reaction SeOBr$_2$(g) → SeBr$_2$(g) + O(g) by B2GP-PLYP-D3(BJ)//ωB97X-D3(BJ) (remark: not checked against measurements) -> energy required to break the bond at T = 0 K 3.53 eV
gas-phase dissociation TaPhF4 → TaPhF3 + F by PBE0-D3(BJ)//ωB97X-D3(BJ) (remark: not checked against measurements) -> energy required to break the bond at T = 0 K 6.00 eV
dissociation of gaseous SbO into Sb and O atoms by ωB97M-V//ωB97X-D3(BJ) (remark: not checked against measurements) -> energy required to break the bond at T = 0 K 4.10 eV
reaction AlF(NH$_2$)$_2$(g) → Al(NH$_2$)$_2$(g) + F(g) by B2GP-PLYP-D3(BJ)//ωB97X-D3(BJ) (remark: not checked against measurements) -> energy required to break the bond at T = 0 K 6.84 eV
gas-phase Pt(CO)$_2$ fragmentation yielding Pt(CO) and CO by B2GP-PLYP-D3(BJ)//ωB97X-D3(BJ) (remark: not checked against measurements) -> energy required to break the bond at T = 0 K 2.14 eV
reaction TaCl$_3$(g) → TaCl$_2$(g) + Cl(g) by PBE0-D3(BJ)//ωB97X-D3(BJ) (remark: not checked against measurements; a ground state's spin is unsure) -> energy required to break the bond at T = 0 K 4.75 eV
gas-phase dissociation RhCp(thf) → Rh(thf) + Cp, thf: tetrahydrofuran by B2GP-PLYP-D3(BJ)//ωB97X-D3(BJ) (remark: not checked against measurements; a ground state's spin is unsure) -> energy required to break the bond at T = 0 K 3.55 eV
reaction TeF$_6$(g) → TeF$_5$(g) + F(g) by ωB97M-V//ωB97X-D3(BJ) (remark: not checked against measurements) -> energy required to break the bond at T = 0 K 4.17 eV